Calculated properties

## (0 1 0) Ag2CuAl surface in Cm, 4.4 Å thick film
LDA results
work function: 4.27 eV

## BaTaS3 in P63/mmc, (10-10) surface, 17.6 Å film
PBEsol results
work function: 3.10 eV

## HfTiCSi in Pmc21, (010) surface, 14.4 Å film
PBE results
work function: 3.99 eV

## 1T-TiSe2, two-dimensional crystal, 4L
optB86b-vdW results
work function: 5.51 eV

## (1 1 0) In surface in Im-3m, 13.5 Å thick film
optB88-vdW results
work function: 4.02 eV
observed: In (I4/mmm): work function 4.09 eV (polycrystal, photoelectric effect)

## (1 0 0) HfTiGeSi3 surface in C2, 4.3 Å thick film
PBEsol results
work function: 4.28 eV

## (10-10) Ge3C surface in P6_3mc, 9.3 Å thick film
r²SCAN+rVV10 results
work function: 4.92 eV

## (11-20) TaMoCN surface in P-6m2, 7.2 Å thick film
PBE results
work function: 3.41 eV